Within r2SCAN+rVV10, Ba2BiTaS6 (C2/m) is found to have an electron mass in a direction 13° away from the perpendicular to the b–c plane of 0.12 mₑ, an electron effective mass along b of 0.41 mₑ and a m_e* at 13° from c of 0.58 mₑ.
Within r2SCAN+rVV10, triclinic C24H18Cl2N2PdS2 (No. 2) is found to have a distance between the nearest palladium and chlorine atoms of 2.34 angstrom.
monoclinic Ba2Fe2O5 (No. 15) was studied in r2SCAN+U, where its mean Bader basin volume V_Bader of Ba equals 24.0 Å3, its mean Bader basin volume V_Bader of Fe equals 9.6 Å3 and its mean Bader basin volume V_Bader of O equals 15.7 Å3.
Within DFT (r2SCAN), WSI (F-43m) is found to have an energy above the convex hull of 76 meV per atom, a cohesive energy E_c of 4.57 eV atom⁻¹, a D_calc of 8.00 g/cc and an E_form (SOC) of -0.477 eV atom⁻¹.
cubic Ba12Cu6Al (No. 204) was studied in DFT (r2SCAN), where its rigidity modulus equals 9.2 GPa, its Young's modulus (Y) equals 22.6 GPa, its Poisson's ratio equals 0.23, its D_calc equals 4.55 g/cc, its inverse volume compressibility equals 13.8 GPa and its universal anisotropic index equals 0.10.
rhombohedral Li3Pd2Ga3 (No. 160) was studied in DFT (r2SCAN), where its volume-normalised absorption cross-section of a small spherical particle in water over 400–700 nm equals 30 μm²/μm³ and its volume-normalised absorption cross-section of a small spherical particle in water over 700–1350 nm equals 2.0 μm²/μm³.
epsilon-Cu3Sb was studied in hybrid DFT (HSE06), where its theoretical band-gap energy equals 0.0 eV.
Ca8PtSn2 (C2/m) was studied in DFT (r2SCAN), where its electric field gradient (EFG) V_zz at tin nuclei equals 6.50 ×10²¹ V/m² and its asymmetry parameter η of the Sn EFG tensor equals 0.91.
Ga2Te2BrCl (Cm) was studied in r2SCAN+rVV10, where its electron effective mass along b equals 0.15 mₑ, its m_e* at 17° from c equals 0.53 mₑ and its electron mass in a direction 17° away from the perpendicular to the b–c plane equals 3.4 mₑ.
Within DFT (r2SCAN), tetragonal YPt4Ga2 (No. 136) is found to have a n(Ga 4p) per atom summed over filled states of 2.3 and a Ga 4p-band center vs. E_F (occupied states) of -4.16 eV.
tetragonal Sc5NiCu4 (No. 123) was studied in DFT (r2SCAN), where its average Bader charge of Sc equals 1.49 e, its average Bader charge of Ni equals -1.59 e and its average Bader charge of Cu equals -1.47 e.
Within DFT (r2SCAN), hexagonal Sr2Ge (No. 194) is found to have a theoretical band-gap energy of 0.0 eV.